First-principles data

When Ti<sub>4</sub>Cd<sub>2</sub>Mg<sub>6</sub>O<sub>7</sub> (P-3m1) is calculated with r²SCAN, the ΔH<sub>f</sub> is -2.17 eV per atom. We ran r2SCAN+rVV10 on AlGe<sub>2</sub>As (Pmm2) and found that its bulk modulus K is 74 GPa. We ran r²SCAN on Sr5Ca2Mg4O5N4 (R3m) and found that its magnetization M is 0.00 μB per atom. When CuSbN<sub>2</sub>F<sub>6</sub> (Pnma) is calculated with HSE, the calculated minimum vertical gap between the valence and conduction bands is 3.79 eV and the calculated electronic band gap E<sub>g</sub> with SOC included is 3.72 eV. When the (20-1) Al<sub>5</sub>BeCdAg<sub>5</sub>Te<sub>12</sub> surface (C2) is calculated with r²SCAN, the specific surface energy is 0.32 J/m². We ran r²SCAN on the (0001) surface of dhcp La (P63/mmc) and found that its specific surface energy is 0.74 J/m². We ran HSE on AlAuS<sub>2</sub> (Pna2<sub>1</sub>) and found that its calculated electronic band gap is 3.47 eV. We ran GGA-PBEsol on the (111) surface of CoCu12 (Im-3) and found that its specific surface energy is 1.73 J/m². When TiAlCsO<sub>4</sub> (Pna2<sub>1</sub>) is calculated with r²SCAN, the bulk modulus K is 36 GPa. We ran r²SCAN on Sn<sub>15</sub>MoGe<sub>16</sub>Si<sub>31</sub>Br (P1) and found that its ΔH<sub>f</sub> is 0.16 eV per atom. When V<sub>10</sub>Mg<sub>11</sub>O<sub>21</sub> (P-3m1) is calculated with r²SCAN, the ΔH<sub>f</sub> is -2.61 eV per atom. We ran r2SCAN, against HSE06's band edges on substitutional P on the S site in PbCa<sub>3</sub>S<sub>4</sub> (I-43m) and found that its dopant acceptor ionisation energy from the valence-band edge is 0.75 eV and its deepest defect transition level, from the nearer of the VBM and CBM is 0.75 eV. We ran r²SCAN on Ti2ReBe (P4/mmm) and found that its crystal density is 8.57 g/cm3, its energy above the convex hull of competing phases is 26 meV per atom, its cohesive energy (E<sub>coh</sub>) is 5.51 eV per atom and its electronic DOS g(E<sub>F</sub>) is 0.62 per eV per atom. We ran r2SCAN+rVV10 on SnSc<sub>2</sub>Ba<sub>2</sub>Sb (P4/nmm) and found that its bulk modulus K is 37 GPa. We ran r2SCAN+U on FeMg<sub>2</sub>Li<sub>3</sub>O<sub>6</sub> (C2/m) and found that its bulk modulus K is 114 GPa. When AlNaS<sub>2</sub> (I-42d) is calculated with r²SCAN, the self-trapped hole (STH) binding energy is 0.45 eV and the hole polaron level above the VBM is 1.65 eV. We ran r2SCAN+rVV10 on InMgSbTe (I2<sub>1</sub>2<sub>1</sub>2<sub>1</sub>) and found that its calculated electronic band gap is 1.35 eV. When Cu<sub>5</sub>Ni<sub>2</sub>Sc<sub>2</sub> (C2/m) is calculated with GGA-PBEsol, the V/N is 13.1 Å³/atom. We ran r2SCAN+U on Ti<sub>4</sub>Cu<sub>3</sub>YO<sub>12</sub> (Im-3) (remark: the magnetic order is undecided) and found that its max. atomic moment is 0.50 μB, its magnetisation μ<sub>0M</sub> is 0.11 T, its Fermi-level spin polarization magnitude is 100 % and its lowest energy among non-FM spin configurations, referenced to FM is 2 meV per magnetic atom. We ran r²SCAN on the (101) AlRe<sub>5</sub>WV<sub>3</sub> surface (I4/mmm) and found that its specific surface energy is 3.47 J/m². When the (111) AlGa<sub>2</sub>Co surface (Cmcm) is calculated with r²SCAN, the specific surface energy is 1.25 J/m². When GaP<sub>2</sub>O<sub>2</sub>N<sub>3</sub> (Pbam) is calculated with HSE, the calculated electronic band gap is 4.59 eV. We ran derived from HSE06, and from the study of self-trapping (r2SCAN, with the carrier's self-interaction removed), with any spin-orbit correction on CdZnNH2F3 (#4) and found that its calculated energy gap, corrected for any spin-orbit coupling, minus the depth of the self-trapped hole (STH) state measured from the VBM is 2.15 eV. When Fe<sub>2</sub>YSi<sub>2</sub> (I4/mmm) is calculated with r²SCAN, the magnetization M is 1.00 μB per atom. When Al<sub>7</sub>CuZr<sub>4</sub> (P2/m) is calculated with r²SCAN, the bulk modulus K is 124 GPa. We ran the study of adsorption in HSE06 (starting from r2SCAN's structures) on the (0001) Zr<sub>2</sub>CoCaO<sub>6</sub> surface (R-3) and found that its E<sub>ads</sub> of H<sub>2</sub>O (HSE06) is -0.45 eV, its E<sub>ads</sub> of NH<sub>3</sub> (HSE06) is -0.86 eV and its E<sub>ads</sub>(H<sub>2</sub>O) − E<sub>ads</sub>(NH<sub>3</sub>) (HSE06) is 0.41 eV. When W<sub>7</sub>Ta<sub>8</sub>As<sub>4</sub> (I4/mmm) is calculated with r²SCAN, the ΔH<sub>f</sub> is -0.25 eV per atom. We ran r²SCAN on Mn<sub>4</sub>As<sub>3</sub>Te (Cmmm) and found that its max. atomic moment is 4.11 μB, its magnetisation μ<sub>0M</sub> is 1.26 T, its Fermi-level spin polarization magnitude is 63 % and its lowest energy among non-FM spin configurations, referenced to FM is 21 meV per magnetic atom. We ran r²SCAN on AlCo (P2<sub>1</sub>3) (spin-unpolarized) and found that its ΔH<sub>f</sub> is -0.32 eV per atom. In experiments on AlCo (CsCl type, Pm-3m), the formation enthalpy is -26.4 kcal/mol. When Th<sub>7</sub>Ni<sub>2</sub>O<sub>12</sub> (P-3m1) is calculated with r2SCANh, the magnetization M is 0.00 μB per atom. We ran r²SCAN on Nb<sub>5</sub>HfSc<sub>6</sub>O<sub>24</sub> (P-1) (remark: the magnetic order is undecided) and found that its max. atomic moment is 0.56 μB and its lowest energy among non-FM spin configurations, referenced to FM is 0.0 meV per magnetic atom. When interstitial H in Tl2Pd3Se4 (Fmmm) is calculated with r2SCAN+rVV10, against HSE06's band edges, the formation energy of H_i⁺ at the VBM is 0.90 eV.